Computed values

## CuSb2 [No. 164]
r2SCAN+rVV10 results
ε2^inter(0.5 eV): 68
ε2^inter(0.75 eV): 57
ε2^inter(1 eV): 54
ε2^inter(1.25 eV): 56
ε2^inter(1.5 eV): 50
ε2^inter(2 eV): 25

## AuBe5-type ZrNi5
DFT (r2SCAN) results
ε2^inter(0.5 eV): 89
ε2^inter(0.75 eV): 82
ε2^inter(1 eV): 61
ε2^inter(1.25 eV): 48
ε2^inter(1.5 eV): 39
ε2^inter(2 eV): 23

## Ta2RhAu [No. 139]
DFT (r2SCAN) results
ε2^inter(3 eV): 12
ε2^inter(5 eV): 10

## Ca3PtAg2 [No. 65]
DFT (r2SCAN) results
ε2^inter(0.5 eV): 25
ε2^inter(0.75 eV): 12
ε2^inter(1 eV): 13
ε2^inter(1.25 eV): 15
ε2^inter(1.5 eV): 17
ε2^inter(2 eV): 8.5

## SrPtAu2In [No. 44]
DFT (r2SCAN) results
ε2^inter(3 eV): 7.9
ε2^inter(5 eV): 5.0

## Sc5IrAu4 [No. 123]
DFT (r2SCAN) results
ε2^inter(3 eV): 6.7
ε2^inter(5 eV): 9.1

## Mg3Ni2Si [Fd-3m]
DFT (r2SCAN) results
ε2^inter(0.5 eV): 17
ε2^inter(0.75 eV): 35
ε2^inter(1 eV): 37
ε2^inter(1.25 eV): 34
ε2^inter(1.5 eV): 34
ε2^inter(2 eV): 25

## B2 RhZn
DFT (r2SCAN) results
ε2^inter(0.5 eV): 23
ε2^inter(0.75 eV): 15
ε2^inter(1 eV): 11
ε2^inter(1.25 eV): 8.3
ε2^inter(1.5 eV): 7.3
ε2^inter(2 eV): 9.4

## SrCa4Rh [No. 71]
DFT (r2SCAN) results
ε2^inter(3 eV): 3.9
ε2^inter(5 eV): 2.3

## Cu2(SeH)Se [No. 12]
r2SCAN+rVV10 results
ε2^inter(0.5 eV): 30
ε2^inter(0.75 eV): 23
ε2^inter(1 eV): 12
ε2^inter(1.25 eV): 7.0
ε2^inter(1.5 eV): 3.8
ε2^inter(2 eV): 1.6

## PtSbTe [No. 31]
r2SCAN+rVV10 results
ε2^inter(0.5 eV): 52
ε2^inter(0.75 eV): 25
ε2^inter(1 eV): 18
ε2^inter(1.25 eV): 13
ε2^inter(1.5 eV): 14
ε2^inter(2 eV): 18

## Ir2Zn2Ga [No. 127]
DFT (r2SCAN) results
ε2^inter(0.5 eV): 2.9
ε2^inter(0.75 eV): 6.2
ε2^inter(1 eV): 15
ε2^inter(1.25 eV): 11
ε2^inter(1.5 eV): 15
ε2^inter(2 eV): 13

## VRhPt2 [No. 123]
DFT (r2SCAN) results
ε2^inter(0.5 eV): 71
ε2^inter(0.75 eV): 52
ε2^inter(1 eV): 43
ε2^inter(1.25 eV): 45
ε2^inter(1.5 eV): 44
ε2^inter(2 eV): 45